r2SCAN+U gives GdCo<sub>2</sub>CmO<sub>6</sub> (Pmc2<sub>1</sub>, No. 26) an energy separation to the next valence band of the same spin of 0.09 eV.
r2SCAN+U predicts that ZnScMo<sub>3</sub>O<sub>8</sub> (Cc, No. 9) has an energy separation to the next valence band of the same spin of 0.00 eV.
r2SCAN+U+rVV10 predicts that CrSiF<sub>6</sub>·4H<sub>2</sub>O (P2<sub>1</sub>/c, No. 14) has an energy separation to the next valence band of the same spin of 0.00 eV.
DFT (r2SCAN) predicts that Rb<sub>2</sub>Eu(CO<sub>3</sub>)<sub>2</sub> (R-3m, No. 166) has an energy separation to the next valence band of the same spin of 0.00 eV.